Simulation summary

According to PET-OMAD-S (machine-learned potential), CaCu4Pt (P-6m2) has a bulk modulus B of 114 GPa.
At the HSE06@PBE level, the (010) ordered Sn0.5Si0.5O2 surface (#65) (slab thickness = 6.4 Å) shows an ionization potential of 8.85 eV.
At the PBEsol level, Al substituting for Fe (3-fold site) in ScBiFe2O6 (R3) (1 in 8) shows a net magnetic moment of the simulation cell (spin only) of 5 μB and a max. atomic spin moment m_s of 3.762 μB.
At the PBE+D3 level, a neutral Ga-on-As antisite defect (site 3 of 3) in Ga2Al2PAs3 (#1) (calculated in a cell of 32 atoms) shows a max. atomic spin moment m_s of 0.012 μB.
At the r2SCAN level, the (100) PtCu2 surface (#11) (slab thickness = 8.9 Å) shows a density of states within about 0.2 eV of the Fermi energy of 0.394 states/eV per atom.
At the PBE level, Hf2ZrSnO8 (#6) shows a ρ of 8.319 g cm⁻³, a nearest-neighbor distance averaged over all atoms of 2.049 Å, a cell length a of 5.337 Å, a b-axis length of 3.581 Å, a c-axis lattice parameter of 7.258 Å and a β angle of the conventional unit cell of 90.07 degrees.
According to PBE, a substitutional Ge impurity at the Sn site in CFTS (#42) (1-in-4 replacement) has a cell length a of 7.677 Å, a b-axis length of 7.680 Å, a c-axis lattice parameter of 10.71 Å, an avg. dopant–NN distance (4 neighbors) of 2.336 Å and a change in average atomic volume of -1.644 %.
According to PBE, the (111) Ag3Zn surface (#221) (slab thickness = 9.2 Å) (remark: doubtful) has a density of states within about 0.2 eV of the Fermi energy of 0.342 states/eV per atom.
At the PBEsol level, the neutral Zr vacancy (site 2 of 2) in ScInZr2N4 (#160) (vs. pure elements, 32 atoms/cell) shows a defect formation enthalpy ΔH_f of 3.87 eV.
According to r2SCAN, GaAlTeO6 (#113) has a formation enthalpy of -2.02 eV per atom.
At the MACE-MPA-0 (machine-learned potential) level, Na3LiC2O6 (Cm) shows a V/N of 12.4 Å3/atom.
At the r2SCAN level, a substitutional Al impurity at the Si site in stishovite (silica) (#136) (1-in-8 replacement) shows a cell length a of 4.205 Å, a c-axis lattice parameter of 2.691 Å, an avg. dopant–NN distance (6 neighbors) of 1.853 Å and a change in average atomic volume of 1.728 %.
According to PBEsol, FeNi2 (Pmmm) has a formation enthalpy of -0.04 eV per atom.
At the PBE+D3(BJ) level, ZrSSe (#156) shows a calculated E_g^dir of 1.208 eV.
At the PBEsol level, Cl substituting for O (next to 1 Ge) in Sn2GeSiO8 (I-4) (12.5% Cl) shows a mean distance between the dopant and the closest atom of 2.457 Å and a change in average atomic volume of 37.89 %.
At the PBEsol level, VAlO3 (R-3) (remark: doubtful) shows a density of states within about 0.4 eV of the Fermi energy of 0.379 states/eV per atom and a spin polarization ratio near the Fermi energy of 90.02 %.
At the MACE-MPA-0 (machine-learned potential) level, PtNi3Al4 (#65) shows a formation enthalpy of -0.72 eV per atom.
At the SevenNet-0 (machine-learned potential) level, the (10-10) hexagonal nickel(II) sulfide surface (slab thickness = 9.0 Å) shows a surface energy σ of 0.12 J/m2.
According to r2SCAN, C15 ZrV2 has a density of states within about 0.4 eV of the Fermi energy of 1.690 states/eV per atom.
At the PBE+D4 level, the (010) Ga2AsCl surface (#31) (slab thickness = 8.4 Å) (remark: doubtful: the cell's symmetry or starting geometry may have kept it from a lower structure) shows a density of states within about 0.2 eV of the Fermi energy of 0.145 states/eV per atom.
According to r2SCAN, a substitutional Ca impurity at the Y site in YInGa2N4 (#82) (1-in-4 replacement) has a substitution energy of 2.93 eV.
According to PBE, a neutral Cu-on-Ta antisite defect in sulvanite copper tantalum sulfide (calculated in a cell of 32 atoms) has a net magnetic moment of the simulation cell (spin only) of 2 μB and a max. atomic spin moment m_s of 0.256 μB.
According to PBE, β-tin nitride has a cell length a of 8.941 Å and a c-axis lattice parameter of 3.471 Å.
At the PBE level, Bi substituting for Ge in WGeSi (I4mm) (1 in 9) shows a density of states within about 0.4 eV of the Fermi energy of 0.214 states/eV per atom.